DFT results

tetragonal Th2SbN2 in I4/mmm was studied in r²SCAN, where its total magnetic moment per atom equals 0.00 μ_B/atom. Within r²SCAN, monoclinic Ti5Os(111) surface in C2/m is found to have a surface energy γ of 2.31 J/m2. Within Boltzmann equation in r2SCAN, wadsleyite (Mg2SiO4) in Imma is found to have an off-diagonal share of the lattice thermal conductivity at 300 K from r2SCAN Boltzmann transport of 4.23 %, a ratio of maximum to minimum directional lattice thermal conductivity at 300 K from the Boltzmann transport equation with the r2SCAN functional of 1.37, a r2SCAN phonon thermal conductivity κph in the direction of poorest heat conduction at 300 K of 17.8 W/(m K), a r2SCAN Boltzmann-equation mean phonon linewidth relative to frequency at 300 K of 0.79 % and a BTE-calculated mean phonon thermal conductivity κph at 300 K using the r²SCAN functional of 20.28 W/(m K). Measurements on Mg2SiO4 (forsterite, Pnma) find a thermal conductivity of 3 W/(m K) (ceramic, approximate typical value). orthorhombic YPdGa in Pnma was studied in G₀W₀@HSE06 with spin-orbit coupling, where its E_inv (G0W0, negative for inverted bands) equals -1.16 eV and its classification margin from one-shot GW equals 1.16 eV. tetragonal Ba3Ru2O7 in I4/mmm was studied in r2SCAN, for the best-conducting or the mean polarisation, where its Epl of the lowest plasmon mode (best-conducting or average polarization) equals 1.42 eV. Within r²SCAN, monoclinic Pd2SnAs in P2_1/c is found to have a shear modulus of 26 GPa and an elastic modulus of 73 GPa. Cu6MnTaS8 in F-43m was studied in HSE, where its computed band-gap energy equals 1.05 eV. monoclinic WO2F in C2/c was studied in r2SCAN+U, where its frequency of the lowest-lying optical mode equals 21 cm-1. Within Boltzmann equation in PET-MAD, on a structure that the potential relaxed and DFT didn't, trigonal ZrTe2 in P-3m1 (temperature: 300) is found to have a MLIP-BTE ⟨κ_lat⟩ at 300 K of 6.91 W/(m K), a lattice thermal conductivity along the most conductive direction at 300 K from the Boltzmann transport equation with a machine-learned potential of 9.83 W/(m K), a lattice contribution to the thermal conductivity at 300 K, minimized over direction (Boltzmann equation, ML interatomic potential) of 1.06 W/(m K), a max-to-min anisotropy ratio of the phonon thermal conductivity at 300 K from BTE calculations with a machine-learned force field of 9.31, an isotropic average of κl at 300 K in the absence of isotopic disorder (MLFF-based Boltzmann transport calculation) of 7.01 W/(m K) and an avg. phonon linewidth/frequency (300 K, BTE, ML potential) of 1.50 %. tetragonal ScTi4N4(310) surface in I4/m was studied in r²SCAN, where its electron work function equals 2.94 eV. The (001) surface of In3SbSe2 in I4/mmm was studied in r2SCAN+rVV10, where its surface energy γ equals 0.48 J/m2. orthorhombic Rb2Mn3Te4 in Ibam was studied in Boltzmann equation in the hybrid HSE06 (remark: without scattering by spins), where its lattice thermal conductivity anisotropy κ_max/κ_min at 300 K (HSE06) equals 1.89, its smallest principal value of the lattice thermal conductivity tensor at 300 K (HSE06) equals 0.36 W/(m K) and its average κL at 300 K (HSE06, BTE) equals 0.54 W/(m K).